BeS2O7 (P-421m) was studied in r2SCAN+rVV10, where its average volume per atom equals 11.6 A^3/atom.
Within r2SCAN+D4, GeSbH4Cl3 (R3m) is found to have an average volume per atom of 23.8 A^3/atom.
Within r2SCAN+rVV10, BaOsNbO6 (P312) is found to have a calculated band gap of 1.44 eV.
Within GGA-PBE, SmAgSn (P63mc) (remark: 4f levels left out) is found to have a calculated band gap of 0.00 eV.
Within r²SCAN, Na3YO3 (Pm-3m) is found to have a net magnetic moment μ of 0.00 μB/atom.
Within GGA-PBE, ScTiSb (I4/mmm) is found to have a shear modulus of 46 GPa and a Young's modulus of 119 GPa.
Within r2SCAN+rVV10, ordered Sr0.5Ca0.5O (R-3m) is found to have an E_form of -3.13 eV/atom.
Within r²SCAN, C15 NaPt2 (Fd-3m) is found to have a density of 12.98 g cm⁻³, a cohesive energy Ec of 4.58 eV/atom and a DOS at EF of 0.35 per eV per atom.